When La₂Pd₅Pt₃Al₆ in Pm is calculated with r²SCAN, the DOS within ~0.4 eV of EF is 0.430 states/eV per atom and the enthalpy of mixing ΔH_mix from the R-3m end members LaPt₄Al₃ and LaPd₄Al₃ is 35.77 meV atom⁻¹. When NaBa₃Ru₂O₉ in P-3m1 is calculated with HSE, the DOS within ~0.4 eV of EF is 0.450 states/eV per atom. When F substituting for N in Nb2WCN2 in P-6m2 (1 in 8) is calculated with GGA-PBEsol, the DOS within ~0.4 eV of EF is 0.337 states/eV per atom. When a neutral Ta-on-Nb antisite in Ti2Ta5Nb in I4/mmm (32-atom cell) is calculated with LDA, the DOS within ~0.4 eV of EF is 1.524 states/eV per atom. When a substitutional Al impurity at the Ge site (AlGe) in Sc₃CoGa₃Ge₂ in P31m (substitution level 1/6) is calculated with r²SCAN-L, the DOS within ~0.4 eV of EF is 0.322 states/eV per atom. When Rh₃Ga₅ in P-1 is calculated with r²SCAN+SOC, the DOS within ~0.4 eV of EF is 0.265 states/eV per atom. When Pd2Ni3 in Pm is calculated with AM05, the DOS within ~0.4 eV of EF is 1.542 states/eV per atom, the spin polarization near EF is -61.72 % and the largest local spin magnetic moment μ_spin is 0.764 Bohr magnetons. We ran HSE12 on LaC₈ in P6/mmm and found that its DOS within ~0.4 eV of EF is 0.138 states/eV per atom. We ran r²SCAN+SOC on ordered Zr₃Ga₀.₅Al₀.₅ in P-6m2 and found that its DOS within ~0.4 eV of EF is 0.814 states/eV per atom. We ran HSE on hexagonal Mn3Ge in P63/mmc and found that its DOS within ~0.4 eV of EF is 0.515 states/eV per atom, its spin polarization near EF is -53.92 % and its largest local spin magnetic moment μ_spin is 4.281 Bohr magnetons. Experiment gives Mn3Ge (P63/mmc) an ordered moment of 2.4 μB (D0_19, for Mn, 77 K, composition Mn3.4Ge). When a substitutional Bi impurity at the Si site (BiSi) (4-fold site) in Y₂Ni₄AlSi₃ in C222 (substitution level 1/9) is calculated with HSE, the DOS within ~0.4 eV of EF is 0.408 states/eV per atom. We ran HSE on a substitutional Cr impurity at the Ge site (CrGe) in Ni₂Ge in P6₃/mmc (doped with 16.7% chromium) (remark: doubtful: the cells may be in different spin or electronic states, so their differences needn't come from the stated change) and found that its DOS within ~0.4 eV of EF is 0.326 states/eV per atom and its total spin magnetic moment of the cell is 8.428 Bohr magnetons. We ran r²SCAN on neutral interstitial B (Bᵢ) in IrPdGe₂ in Pmn2₁ (simulation box of 32 atoms) and found that its DOS within ~0.4 eV of EF is 0.282 states/eV per atom. We ran r²SCAN on a substitutional Ir impurity at the Pt site (IrPt) in fct CoPt (doped with 25% iridium) and found that its DOS within ~0.4 eV of EF is 0.844 states/eV per atom, its spin polarization near EF is -54.93 %, its total spin magnetic moment of the cell is 10.24 Bohr magnetons and its largest local spin magnetic moment μ_spin is 2.161 Bohr magnetons. When a neutral Pd-on-Hf antisite defect (PdHf) in HfTaPd₆ in P6₃/mmc (simulation box of 32 atoms) is calculated with HSE, the DOS within ~0.4 eV of EF is 0.257 states/eV per atom. When Sn₂SiGe₃ in Pmm2 is calculated with LDA, the DOS within ~0.4 eV of EF is 0.109 states/eV per atom.